| crystal | symmetry | functional | electron effective mass m* [m₀] |
|---|---|---|---|
| rhombohedral LaPuBr$_{6}$ | R$\bar{3}$ | r2SCAN+rVV10 | 18.00 |
| monoclinic BaTi$_{5}$O$_{11}$ (barium pentatitanate) | P2$_{1}$/c | r²SCAN | 3.30 |
| Cs4I3Cl | Cmmm | r2SCAN+rVV10 | 0.38 |
| rhombohedral Na$_{4}$Bi$_{3}$InS$_{8}$ | R$\bar{3}$m | r²SCAN | 0.36 |
| triclinic C$_{12}$H$_{18}$N$_{8}$O$_{2}$ | P$\bar{1}$ | r2SCAN+rVV10 | 5.90 |
| orthorhombic La$_{3}$BSe$_{6}$ | Cmc2$_{1}$ | r2SCAN+rVV10 | 1.10 |
| cubic K$_{2}$ZnNiF$_{6}$ | Fm$\bar{3}$m | r2SCAN+U | 2.80 |
| monoclinic MnSbO$_{2}$At | P2$_{1}$/m | r2SCAN+rVV10 | 0.83 |